DFT results

compound & symmetry & theory & energy of cohesion [eV per atom] \\
\hline
monoclinic Bi$_2$Hg$_3$S$_2$Cl$_8$ & C2/m, no. 12 & r2SCAN & 2.37 \\
monoclinic Cu$_6$Sn$_5$ & C2/c, no. 15 & r2SCAN & 3.59 \\